Computed values

I adsorbed as a single atom on Ru(0001) carrying 3.1 CH3C(NCH3)2 fragments/nm², 1.59 nm² cell, Me-amd: N,N'-dimethylacetamidinate by optB88-vdW//rev-vdW-DF2 (remark: the same calculation in rev-vdW-DF2 missed its lab check on clean surfaces; the clean surface's cell may differ in width) -> E_ads − E_ads(clean surface), positive if weaker 0.49 eV